DFT results

Compound, Symmetry, Method, Result
NaSrI2Br, "P21/m, #11", r2SCAN+rVV10, average Bader charge of Na 0.87 e; average Bader charge of Sr 1.57 e; average Bader charge of I -0.82 e; average Bader charge of Br -0.80 e
Li8Sb2Se, "Immm, #71", r²SCAN, "electron effective mass mn* (density of states) 0.47 m₀; effective density of states in the conduction band at room temperature 8.1e+18 cm^-3; energy offset of the second conduction band from the first 1.73 eV; hole effective mass 0.49 m₀; m*_DOS,h 1.6 m₀; effective valence band density of states (300 K) 5.1e+19 cm^-3"
Ca3Cu7Si4, C2/m, r²SCAN, ΔHf -0.31 eV per atom
AcRh2Si, "Cmcm, #63", r²SCAN, Fermi-level DOS projected onto Ac 6d orbitals (per eV per Ac atom) 0.40; Fermi-level DOS projected onto Ac 5f orbitals (per eV per Ac atom) 0.084; Fermi-level DOS projected onto Rh 4d orbitals (per eV per Rh atom) 0.36; Fermi-level DOS projected onto Si 3p orbitals (per eV per Si atom) 0.24